Relaxed structures from a DFT study of B on Si's site at the Si core of the 30° Shockley partial in SiC (F-43m)

They can include metastable forms and reference structures, such as a clean host or a free molecule. Learned potentials proposed many of the starting structures, and made any amorphous part.

The defect in the dipole's cell (BC288Si287, charge -1), relaxed in r2SCAN:
576
Lattice="16.4965 -15.1155 0.7512 15.6266 15.1155 -0.6638 0 0 12.3218" pbc="T T T"
C 9.614 7.231 -0.273
Si 20.332 5.353 -0.167
C 20.318 7.227 -0.172
Si 11.419 7.852 -0.188
Si 22.079 7.859 -0.228
C 11.427 9.748 -0.168
C 16.853 2.2 -0.055
Si 13.281 2.839 -0.091
Si 18.614 2.843 -0.08
C 13.239 4.724 -0.142
C 18.57 4.717 -0.124
Si 15.031 5.384 -0.121
C 15.1 7.263 -0.13
B 16.768 7.851 -0.123
C 16.772 9.617 -0.105
Si 18.514 10.32 -0.123
Si 13.23 10.363 -0.107
C 18.562 12.228 -0.071
Si 11.669 0.306 0.041
Si 16.935 0.318 0.031
C 13.27 12.259 -0.036
Si 15.074 12.884 -0.018
C 9.975 -0.36 0.115
Si 9.986 -2.251 0.229
Si 20.632 -2.184 0.179
C 22.521 -5.332 0.318
C 24.322 -2.759 0.334
Si 8.247 -4.817 0.366
Si 24.318 -4.681 0.388
C 8.272 -2.995 0.36
C 6.46 -5.392 0.453
Si 4.696 -2.248 0.547
Si 26.153 -2.175 0.653
C 4.734 -0.344 0.658
Si 3.047 0.312 0.744
C 31.685 -0.328 0.845
Si 29.932 0.312 0.897
C 3.237 2.207 0.914
C 26.304 -0.286 0.955
Si 5.058 2.818 0.974
Si 26.523 2.894 1.136
C 5.099 4.713 1.058
C 26.544 4.766 1.168
Si 6.906 5.32 1.189
Si 8.715 7.873 1.24
C 7.369 -0.502 1.259
C 8.787 2.147 1.317
C 24.751 2.348 1.256
C 10.53 4.704 1.328
Si 22.989 5.39 1.286
C 17.601 7.263 1.312
C 22.979 7.256 1.294
Si 10.569 2.814 1.384
Si 21.268 2.851 1.4
C 15.904 4.713 1.426
C 21.233 4.73 1.364
Si 12.325 5.341 1.377
Si 17.664 5.386 1.395
C 12.324 7.228 1.359
Si 14.139 7.848 1.377
Si 19.384 7.847 1.358
C 14.11 9.739 1.432
C 19.428 9.729 1.398
Si 15.911 10.327 1.418
C 23.088 -0.308 1.491
C 14.182 2.198 1.473
C 19.514 2.209 1.464
Si 15.953 2.837 1.471
C 15.938 12.241 1.503
Si 17.718 12.881 1.493
C 12.525 -0.323 1.619
C 17.844 -0.316 1.583
Si 9 0.27 1.57
Si 14.28 0.315 1.582
Si 19.598 0.326 1.551
Si 24.728 0.529 1.592
C 14.402 -12.905 1.692
Si 16.186 -12.276 1.672
C 16.231 -10.383 1.731
Si 18.018 -9.756 1.742
Si 16.219 -4.718 1.738
C 16.172 -2.833 1.688
Si 12.608 -2.208 1.706
Si 17.942 -2.199 1.684
Si 12.689 -9.738 1.779
C 12.689 -7.857 1.797
C 18.032 -7.864 1.765
Si 14.463 -7.231 1.765
Si 19.82 -7.238 1.8
C 14.445 -5.347 1.752
C 19.811 -5.346 1.781
Si 10.884 -4.734 1.815
Si 21.599 -4.71 1.829
C 10.854 -2.852 1.78
C 21.557 -2.821 1.764
Si 7.354 -2.305 1.84
Si 23.335 -2.157 1.785
C 23.418 -7.884 1.919
Si 9.129 -7.248 1.896
C 9.122 -5.379 1.908
C 25.222 -5.33 1.964
Si 5.565 -4.769 2.006
C 5.588 -2.895 2.037
Si 27.032 -4.729 2.111
Si 5.795 0.27 2.113
C 27.068 -2.834 2.188
Si 28.889 -2.221 2.262
C 2.19 -0.332 2.277
Si 0.444 0.308 2.326
C 29.031 -0.324 2.416
Si 27.299 0.322 2.504
C 5.989 2.152 2.505
C 27.378 2.225 2.645
Si 25.657 5.386 2.731
Si 7.817 2.745 2.78
Si 23.888 2.95 2.825
C 7.815 4.665 2.766
C 23.874 4.801 2.815
Si 9.612 5.322 2.84
C 9.616 7.229 2.806
Si 22.077 7.867 2.845
C 22.162 2.227 2.941
C 13.222 4.708 2.939
C 18.565 4.73 2.945
Si 20.332 5.356 2.908
C 14.99 7.224 2.947
C 20.306 7.233 2.896
Si 16.774 7.848 2.905
Si 11.42 7.854 2.885
C 11.425 9.75 2.913
Si 22.223 0.335 3.041
C 11.484 2.185 2.967
C 16.855 2.201 3.023
Si 13.268 2.824 2.99
Si 18.614 2.846 2.994
Si 15.007 5.342 2.954
C 16.778 9.737 2.975
Si 13.227 10.365 2.969
Si 18.555 10.359 2.952
C 13.262 12.26 3.046
C 18.601 12.256 3.007
C 15.191 -0.319 3.127
C 20.485 -0.307 3.119
Si 11.585 0.304 3.133
Si 16.944 0.318 3.109
Si 15.064 12.883 3.058
C 17.06 -12.908 3.201
Si 18.856 -12.279 3.212
C 13.51 -2.839 3.245
C 18.854 -2.831 3.249
Si 15.271 -2.203 3.216
C 9.79 -0.343 3.216
Si 13.53 -12.268 3.252
C 13.567 -10.377 3.303
C 18.906 -10.385 3.283
Si 15.346 -9.751 3.281
Si 20.703 -9.764 3.338
C 15.354 -7.861 3.302
Si 11.799 -7.235 3.349
Si 17.135 -7.234 3.302
C 11.784 -5.357 3.341
C 17.12 -5.346 3.288
Si 13.55 -4.722 3.293
Si 18.901 -4.717 3.304
Si 9.941 -2.219 3.313
Si 20.629 -2.191 3.265
C 10.029 -7.865 3.409
C 20.722 -7.865 3.355
Si 22.519 -7.238 3.431
C 22.523 -5.328 3.398
C 24.332 -2.749 3.411
C 6.452 -5.374 3.532
Si 8.211 -4.737 3.452
Si 24.321 -4.677 3.467
C 8.178 -2.818 3.451
Si 4.765 -2.247 3.622
Si 26.183 -2.187 3.731
C 4.947 -0.351 3.714
Si 3.146 0.298 3.805
C 31.657 -0.33 3.928
C 26.42 -0.318 4.047
Si 29.91 0.312 3.987
Si 24.774 0.528 3.957
C 3.261 2.196 3.987
Si 5.073 2.808 4.047
C 5.105 4.708 4.131
Si 26.537 2.902 4.222
C 24.78 2.343 4.342
C 26.549 4.771 4.25
Si 6.909 5.319 4.266
Si 8.715 7.873 4.319
C 8.751 2.127 4.417
C 10.519 4.693 4.411
C 21.229 4.733 4.443
Si 22.986 5.393 4.372
C 12.307 7.222 4.444
C 22.974 7.258 4.372
C 19.508 2.212 4.543
Si 10.554 2.797 4.471
Si 21.263 2.852 4.483
C 15.903 4.711 4.506
Si 12.316 5.331 4.461
Si 17.676 5.346 4.49
C 17.653 7.225 4.475
Si 14.101 7.848 4.48
Si 19.424 7.847 4.454
C 14.109 9.738 4.51
C 19.426 9.728 4.482
Si 15.898 10.36 4.52
C 23.197 -0.271 4.597
Si 14.283 0.312 4.644
Si 19.586 0.328 4.639
C 14.183 2.195 4.55
Si 15.953 2.83 4.551
C 15.937 12.255 4.583
Si 17.723 12.89 4.566
C 12.532 -0.327 4.667
C 17.836 -0.316 4.668
C 14.395 -12.905 4.774
Si 16.181 -12.274 4.752
C 16.229 -10.382 4.812
Si 18.016 -9.753 4.823
C 18.032 -7.861 4.845
Si 14.464 -7.231 4.847
C 14.445 -5.346 4.835
Si 16.218 -4.718 4.82
C 10.854 -2.858 4.835
C 16.171 -2.833 4.771
C 21.573 -2.807 4.844
Si 12.608 -2.211 4.773
Si 17.939 -2.199 4.766
Si 8.928 0.262 4.823
Si 12.692 -9.735 4.861
C 12.69 -7.854 4.88
Si 19.822 -7.234 4.881
C 19.815 -5.34 4.862
Si 10.885 -4.738 4.882
Si 21.605 -4.702 4.91
Si 23.365 -2.139 4.873
C 23.419 -7.885 4.997
Si 9.127 -7.25 4.956
C 9.123 -5.383 4.954
C 25.221 -5.33 5.045
Si 5.568 -4.771 5.1
C 5.576 -2.902 5.15
Si 7.334 -2.298 5.102
Si 27.03 -4.73 5.196
C 27.063 -2.835 5.282
C 2.203 -0.326 5.322
Si 28.882 -2.214 5.35
Si 0.451 0.309 5.382
Si 5.719 0.289 5.367
C 29.008 -0.318 5.519
Si 27.253 0.334 5.604
C 5.956 2.177 5.604
C 7.34 -0.49 5.681
C 27.378 2.229 5.731
C 7.809 4.673 5.848
Si 25.652 5.388 5.811
Si 7.798 2.76 5.872
Si 23.893 2.909 5.894
C 23.877 4.78 5.89
Si 9.608 5.323 5.923
C 9.611 7.23 5.888
Si 22.083 7.859 5.932
C 11.5 2.186 6.045
C 22.158 2.229 6.016
C 13.224 4.711 6.019
C 18.568 4.718 6.037
Si 15.007 5.339 6.04
Si 20.335 5.35 5.994
C 14.988 7.224 6.029
C 20.316 7.227 5.988
Si 16.769 7.848 6.033
Si 11.412 7.852 5.973
C 11.427 9.747 5.993
Si 18.547 10.357 6.038
Si 22.256 0.347 6.103
C 16.852 2.198 6.106
Si 13.274 2.827 6.07
Si 18.615 2.838 6.081
C 16.772 9.735 6.057
Si 13.226 10.366 6.054
C 18.569 12.245 6.09
C 13.271 12.259 6.124
Si 15.071 12.891 6.143
C 15.174 -0.319 6.211
C 20.501 -0.299 6.183
Si 11.667 0.301 6.202
Si 16.935 0.316 6.192
C 17.063 -12.907 6.275
Si 13.528 -12.269 6.336
Si 18.86 -12.279 6.287
C 13.5 -2.836 6.326
C 18.857 -2.828 6.328
Si 15.264 -2.202 6.297
Si 20.632 -2.183 6.34
C 9.974 -0.363 6.276
C 13.567 -10.377 6.385
C 18.907 -10.386 6.358
Si 15.346 -9.751 6.362
Si 20.705 -9.768 6.415
C 15.355 -7.862 6.382
C 20.723 -7.868 6.434
Si 11.793 -7.231 6.43
Si 17.136 -7.234 6.382
C 11.775 -5.351 6.422
C 17.122 -5.346 6.368
Si 13.545 -4.72 6.374
Si 18.903 -4.716 6.384
Si 9.986 -2.252 6.39
C 10.018 -7.853 6.49
Si 22.52 -7.241 6.511
C 22.521 -5.332 6.479
Si 8.248 -4.816 6.527
Si 24.319 -4.681 6.549
C 8.272 -2.995 6.521
C 24.323 -2.76 6.495
C 6.461 -5.391 6.614
Si 4.704 -2.237 6.708
Si 26.153 -2.176 6.814
C 4.735 -0.339 6.819
Si 3.047 0.315 6.905
C 31.685 -0.325 7.005
C 26.305 -0.286 7.116
Si 29.931 0.313 7.058
C 3.237 2.209 7.075
Si 5.059 2.819 7.136
C 5.099 4.713 7.219
Si 26.522 2.894 7.297
C 26.543 4.766 7.329
C 7.368 -0.502 7.421
C 24.751 2.348 7.417
Si 6.906 5.32 7.351
Si 22.988 5.39 7.448
Si 8.715 7.873 7.404
C 8.786 2.146 7.478
Si 10.567 2.811 7.546
C 10.527 4.702 7.49
C 21.231 4.732 7.527
Si 12.319 5.335 7.544
C 12.309 7.225 7.527
C 22.976 7.257 7.458
Si 19.425 7.848 7.546
C 14.18 2.196 7.634
C 19.512 2.212 7.629
Si 15.952 2.83 7.635
Si 21.267 2.851 7.563
C 15.903 4.712 7.588
Si 17.676 5.347 7.583
C 17.653 7.226 7.581
Si 14.102 7.849 7.572
C 14.108 9.74 7.594
C 19.429 9.73 7.561
Si 15.897 10.361 7.614
C 17.844 -0.315 7.745
C 23.087 -0.308 7.651
Si 9 0.269 7.732
Si 14.279 0.313 7.744
Si 19.598 0.328 7.713
C 15.935 12.255 7.671
Si 17.721 12.888 7.659
Si 16.186 -12.276 7.833
C 16.172 -2.833 7.849
Si 17.942 -2.199 7.845
C 12.524 -0.325 7.78
Si 24.728 0.529 7.752
C 14.402 -12.904 7.853
C 16.231 -10.383 7.892
Si 18.018 -9.756 7.903
Si 12.689 -9.738 7.94
C 18.032 -7.864 7.926
Si 14.463 -7.231 7.926
C 14.445 -5.347 7.913
C 19.811 -5.346 7.942
Si 16.219 -4.718 7.899
C 10.854 -2.853 7.941
C 21.557 -2.821 7.925
Si 12.608 -2.209 7.867
Si 23.335 -2.157 7.946
C 12.688 -7.857 7.957
Si 19.821 -7.238 7.961
Si 10.884 -4.735 7.977
Si 21.599 -4.71 7.99
Si 7.356 -2.305 8.002
C 23.418 -7.885 8.081
Si 9.128 -7.248 8.058
C 9.122 -5.379 8.07
C 25.223 -5.33 8.126
Si 5.571 -4.766 8.17
C 5.589 -2.893 8.198
Si 27.032 -4.729 8.274
C 27.069 -2.834 8.35
Si 5.796 0.272 8.276
Si 28.889 -2.22 8.425
C 2.19 -0.329 8.438
Si 0.443 0.308 8.49
C 29.032 -0.324 8.577
Si 27.299 0.322 8.665
C 5.989 2.153 8.666
C 27.378 2.225 8.806
Si 7.818 2.745 8.942
C 7.815 4.665 8.928
Si 25.657 5.386 8.892
Si 23.888 2.949 8.986
C 23.874 4.801 8.976
Si 9.612 5.322 9.004
C 9.615 7.229 8.971
Si 22.079 7.867 9.018
C 11.484 2.185 9.128
C 22.162 2.227 9.102
C 13.222 4.708 9.1
C 18.566 4.73 9.128
Si 15.008 5.342 9.126
Si 20.332 5.357 9.078
C 14.99 7.224 9.111
C 20.308 7.233 9.079
Si 11.42 7.853 9.06
C 16.777 9.737 9.139
C 11.425 9.75 9.075
Si 13.226 10.364 9.141
Si 18.554 10.359 9.123
Si 22.223 0.336 9.202
C 16.855 2.201 9.187
Si 13.268 2.824 9.153
Si 18.614 2.847 9.167
Si 16.774 7.847 9.162
C 13.262 12.26 9.209
C 18.6 12.256 9.169
Si 15.064 12.881 9.233
C 15.191 -0.318 9.289
C 20.485 -0.307 9.28
Si 11.585 0.304 9.295
Si 16.944 0.319 9.271
C 17.059 -12.908 9.362
Si 13.53 -12.268 9.413
Si 18.856 -12.279 9.374
C 18.905 -10.385 9.445
Si 15.346 -9.751 9.441
C 17.12 -5.346 9.449
C 13.51 -2.839 9.406
C 18.854 -2.83 9.41
Si 15.271 -2.202 9.377
Si 20.629 -2.19 9.425
C 9.79 -0.343 9.377
C 13.567 -10.377 9.464
Si 20.703 -9.764 9.5
C 15.354 -7.861 9.462
C 20.722 -7.865 9.516
Si 11.799 -7.235 9.51
Si 17.135 -7.234 9.462
C 11.784 -5.357 9.502
Si 13.55 -4.722 9.454
Si 18.901 -4.717 9.465
Si 9.941 -2.219 9.475
C 10.029 -7.866 9.57
Si 22.519 -7.238 9.592
C 22.523 -5.328 9.559
Si 8.212 -4.737 9.614
Si 24.321 -4.677 9.628
C 8.178 -2.818 9.613
C 24.332 -2.749 9.571
C 6.452 -5.374 9.696
Si 4.765 -2.247 9.785
Si 26.183 -2.187 9.892
C 4.947 -0.351 9.875
Si 3.146 0.297 9.969
C 31.657 -0.331 10.094
Si 29.91 0.311 10.149
Si 24.775 0.527 10.118
C 3.261 2.195 10.149
C 26.421 -0.318 10.208
Si 5.073 2.807 10.209
C 5.105 4.708 10.292
Si 26.537 2.901 10.383
C 26.549 4.771 10.411
Si 6.909 5.319 10.427
C 24.781 2.342 10.503
Si 22.987 5.393 10.534
C 22.978 7.258 10.536
Si 8.714 7.873 10.483
C 8.752 2.128 10.578
Si 10.556 2.8 10.633
Si 21.264 2.852 10.646
C 10.523 4.695 10.573
C 21.231 4.731 10.607
Si 12.322 5.336 10.627
C 12.322 7.224 10.613
Si 19.383 7.845 10.643
C 19.426 9.726 10.646
C 14.184 2.198 10.712
C 19.51 2.209 10.708
Si 15.954 2.838 10.715
C 15.905 4.713 10.669
Si 17.664 5.386 10.679
C 17.602 7.261 10.744
Si 14.139 7.846 10.676
C 14.11 9.738 10.672
Si 15.912 10.325 10.716
Si 17.721 12.882 10.733
C 12.533 -0.326 10.828
C 17.836 -0.316 10.829
C 23.197 -0.272 10.757
Si 14.284 0.315 10.806
Si 19.587 0.327 10.802
C 15.94 12.239 10.751
C 14.395 -12.905 10.935
Si 16.181 -12.274 10.914
C 16.171 -2.833 10.932
Si 12.608 -2.21 10.934
Si 17.939 -2.199 10.927
C 16.229 -10.382 10.973
Si 18.016 -9.753 10.984
Si 12.692 -9.735 11.022
C 12.69 -7.854 11.04
C 18.032 -7.861 11.006
Si 14.464 -7.23 11.008
Si 19.821 -7.234 11.042
C 14.445 -5.346 10.996
C 19.815 -5.341 11.023
Si 10.885 -4.737 11.044
Si 16.219 -4.718 10.981
C 10.855 -2.857 10.996
C 21.574 -2.807 11.005
Si 23.365 -2.139 11.034
Si 8.928 0.262 10.984
Si 9.129 -7.25 11.118
C 9.123 -5.383 11.115
Si 21.605 -4.703 11.071
C 23.419 -7.885 11.159
C 25.221 -5.33 11.206
Si 5.562 -4.774 11.264
C 5.575 -2.904 11.311
Si 7.332 -2.299 11.264
Si 27.03 -4.729 11.36
C 27.063 -2.835 11.443
Si 28.882 -2.215 11.514
C 2.203 -0.33 11.483
Si 0.451 0.307 11.546
Si 5.718 0.286 11.529
C 29.007 -0.318 11.68
C 7.34 -0.49 11.842
Si 27.253 0.334 11.766
C 5.956 2.176 11.765
C 27.378 2.229 11.892
Si 7.798 2.76 12.033
C 7.809 4.673 12.009
Si 25.653 5.388 11.972
Si 23.894 2.908 12.055
C 23.879 4.779 12.051
Si 9.61 5.324 12.083
C 11.505 2.191 12.206
C 22.159 2.227 12.177
C 20.502 -0.301 12.344
Si 22.257 0.346 12.265
C 17.063 -12.908 12.436
Si 18.86 -12.28 12.448
C 15.174 -0.318 12.372
Si 13.528 -12.269 12.497
C 13.567 -10.378 12.546
C 18.907 -10.386 12.519
Si 15.346 -9.751 12.523
C 15.355 -7.862 12.543
Si 17.136 -7.234 12.543
C 17.122 -5.346 12.529
Si 13.545 -4.719 12.535
Si 18.903 -4.716 12.545
C 13.5 -2.835 12.487
C 18.857 -2.829 12.488
Si 15.264 -2.201 12.458
Si 20.704 -9.768 12.576
C 20.723 -7.868 12.595
Si 11.794 -7.231 12.591
C 11.775 -5.351 12.583
C 10.021 -7.853 12.651
Si 22.519 -7.241 12.672
